Simulation summary

rev-vdW-DF2 predicts that solid Cr(C9H10S)(CO)3 (C9H10S has SMILES CC1SCc2ccccc21) (molecular crystal, space group P21, 2 formula units per primitive cell) has a mean bond length ⟨d(Cr–C)⟩ of 2.089 Å, a shortest intermolecular oxygen–hydrogen contact distance of 2.31 Å, a shortest intermolecular carbon–hydrogen contact distance of 2.74 Å, a shortest intermolecular oxygen–carbon contact distance of 3.04 Å and a shortest intermolecular chromium–carbon contact distance of 4.14 Å.
rev-vdW-DF2 gives solid Cr(C7H8)(C7H5N) (C7H8 has SMILES Cc1ccccc1, C7H5N has SMILES N#Cc1ccccc1) (molecular crystal, space group Pbca, 8 formula units per primitive cell) a mean bond length ⟨d(Cr–C)⟩ of 2.148 Å, a shortest intermolecular nitrogen–hydrogen contact distance of 2.56 Å, a shortest intermolecular carbon–hydrogen contact distance of 2.70 Å and a shortest nonbonded H...H distance between molecules of 2.13 Å.